First-principles data

* Pt7PdGe2Si6 (space group Pm): HSEsol N(E) within ~0.4 eV of EF 0.210 states/eV per atom